HSE06 hybrid DFT run on triclinic GeAs2O7 (space group No. 2) finished: electronic dielectric constant = 2.97, refractive index = 1.72, birefringence = 0.046, reflectivity below the band gap = 0.070, electronic part of the polarisability (αel) = 12.3 Å³ per formula unit
HSE06 hybrid DFT run on triclinic Ba2Cu2F7 (barium copper fluoride) (space group No. 2) finished: electronic dielectric constant = 3.80, refractive index = 1.95, birefringence = 1.067, reflectivity below the band gap = 0.104, electronic part of the polarisability (αel) = 21.6 Å³ per formula unit
HSE06 hybrid DFT run on cubic perovskite RbHgF3 finished: electronic dielectric constant = 2.52, refractive index = 1.59, birefringence = 0.000, reflectivity below the band gap = 0.051, electronic part of the polarisability (αel) = 7.49 Å³ per formula unit
HSE06 hybrid DFT run on Zn2O(SO4) (space group C2/m) finished: electronic dielectric constant = 2.77, refractive index = 1.66, birefringence = 0.061, reflectivity below the band gap = 0.062, electronic part of the polarisability (αel) = 8.81 Å³ per formula unit
HSE06 hybrid DFT run on olivine-type NaTbGeO4 finished: electronic dielectric constant = 2.97, refractive index = 1.72, birefringence = 0.041, reflectivity below the band gap = 0.070, electronic part of the polarisability (αel) = 9.24 Å³ per formula unit
HSE06 hybrid DFT run on tetragonal Ba2Zn3Sb2O2 (space group No. 139) finished: electronic dielectric constant = 9.64, refractive index = 3.11, birefringence = 0.267, reflectivity below the band gap = 0.263, electronic part of the polarisability (αel) = 34.2 Å³ per formula unit
r2SCAN meta-GGA run on orthorhombic AlSbO4 (space group No. 65) finished: electronic dielectric constant = 3.68, ε_ionic = 6.67, refractive index = 1.92, birefringence = 0.130, reflectivity below the band gap = 0.099, electronic part of the polarisability (αel) = 6.90 Å³ per formula unit
r2SCAN and r2SCAN+rVV10 run on rhombohedral SrCaSeS (space group No. 160) finished: electronic dielectric constant = 4.70, ε_ionic = 5.82, refractive index = 2.17, birefringence = 0.002, reflectivity below the band gap = 0.136, electronic part of the polarisability (αel) = 14.0 Å³ per formula unit